Compound; System; Functional; Remark; Thermodynamic transition level ε(+1/0) relative to the Ge valence band maximum [eV]
H interstitial near the Ge(001) interface with SiO₂; 1.0 Å deep in the amorphous SiO₂ measured from interface #2, number of bonds: 1 to O for charge +1 e, 1 to Ge for charge -1 e; TASK; "one site in one model; a metastable level in HSE06; the H stays a proton, with its electrons on the stack's own atoms; the same calculation in HSE06 missed its lab check"; 0.65